Simulation summary

## adsorbed H$_{2}$O on bare Cu(111), undissociated, 1.14 molecules/nm²
rev-vdW-DF2 results
shortest O-Cu bond length between adsorbate and surface: 2.28 Å